DFT results

Within r2SCAN+rVV10, the reaction CH3* + H* → CH4(g) (recombinative desorption) at two bonded surface atoms (Ga-CH3 and As-H) on otherwise clean GaAs(111)A-2×2 (periodic surface cell, 1.66 nm²) (remark: this method missed its lab check on barriers; a higher saddle may lie on the way) is found to have an activation barrier of 1.50 eV and a reverse barrier (from the adsorbed products) of 2.06 eV. The etch step (*Ge)2(*SiH)GeH + HF(g) + H2O(g) → (*Ge)2(*SiH)GeF + H2(g) + H2O(g) (HF replacing H, with H2O as the proton's relay) on Si<sub>0.5</sub>Ge<sub>0.5</sub>(100)-(2×1) surface, each dimer atom capped by one H (1.22 nm^2 surface supercell) was studied in r2SCAN+rVV10 (remark: this method missed its lab check on barriers; one random arrangement of the alloy), where its activation barrier (from the adsorbed state) equals 1.47 eV, its transition-state energy (relative to the separated reactants) equals 0.66 eV, its reverse barrier (from the adsorbed products) equals 1.54 eV and its overall barrier (largest rise from any state to a later one, desorption included) equals 1.47 eV. Within HSE06-D3(BJ)//r2SCAN+rVV10, the etch step (*Si)SiH2(OH) + HF(g) + H2O(g) → *SiH + H2O(g) + SiH2F(OH)(g) (HF breaking the last Si-Si back bond, with H2O as the proton's relay) on (111) surface of silicon with one H atop every top-layer Si atom (1.15 nm^2 surface supercell) (remark: r2SCAN+rVV10 missed its lab check on barriers) is found to have an activation barrier (from the adsorbed state) of 1.34 eV, a transition-state energy (relative to the separated reactants) of 0.43 eV and a reverse barrier (from the adsorbed products) of 1.91 eV. The reaction O-H* + Ga(NMe2)3 → O-Ga(NMe2)2* + HNMe2 (first ligand exchange) on wurtzite-phase ZnO(0001) ALD starting surface with 5.6 bridging hydroxyls (OH) per nm² (periodic surface cell, 1.08 nm²) was studied in RPBE//r2SCAN+rVV10 (remark: r2SCAN+rVV10 missed its lab check on barriers; a higher saddle may lie on the way; the polar slab has an unscreened field), where its activation barrier (from the adsorbed state) equals 0.44 eV, its transition-state energy (relative to the separated reactants) equals 0.03 eV, its reverse barrier (from the adsorbed products) equals 1.29 eV and its overall barrier (largest rise from any state to a later one, desorption included) equals 0.44 eV. The reaction MoF6 → MoF5* + F* (with one of the surface's OH pulled off it and onto the Mo, so that the unit has no bond to the surface) on OH-terminated a-MoO<sub>3</sub> (4.1 OH/nm²) as a model for molybdenum native oxide (simulation cell cross-section 1.46 nm²) was studied in optB88-vdW//r2SCAN+rVV10 (remark: r2SCAN+rVV10 missed its lab check on barriers; from a constrained structure, not a true saddle; one patch of a glass that a learned potential made), where its activation barrier (from the adsorbed state) equals 0.31 eV and its transition-state energy (relative to the separated reactants) equals -0.03 eV. The reaction O-H* + RuO4 → O* and (RuO4·H)* on TiN(111) terminated by a full O overlayer where the next N plane would sit, with one H per three O (simulation cell cross-section 0.93 nm²) was studied in RPBE//r2SCAN+rVV10 (remark: r2SCAN+rVV10 missed its lab check on barriers; includes a rearrangement of the surface), where its activation barrier (from the adsorbed state) equals 0.15 eV. The reaction O-H* + Si2Cl6 → O-Si(SiCl3)Cl2* + HCl (first ligand exchange; SiCl3 = trichlorosilyl) on hydroxylated bixbyite In<sub>2</sub>O<sub>3</sub>(111) with 3.4 bridging OH/nm² (periodic surface cell, 1.78 nm²) was studied in rev-vdW-DF2//r2SCAN+rVV10 (remark: r2SCAN+rVV10 missed its lab check on barriers; other bonds change too), where its activation barrier (from the adsorbed state) equals 0.50 eV, its transition-state energy (relative to the separated reactants) equals -0.77 eV and its overall barrier (largest rise from any state to a later one, desorption included) equals 0.50 eV. The etch step (*O)3HfF + HCl(g) → (*O)2HfClF···*OH (HCl adding across the Hf-O back bond; Hf in place of the reacting Si atom) on α-cristobalite SiO<sub>2</sub>(101) slab terminated by 4.9 single Si–OH groups per nm² of surface (supercell cross-section 1.63 nm²) was studied in HSE06-D3(BJ)//r2SCAN+rVV10 with a ωB97M-V cluster correction (remark: r2SCAN+rVV10 missed its lab check on barriers; a lower adsorbed state, with the proton already passed, may exist), where its activation barrier (from the adsorbed state) equals 0.36 eV.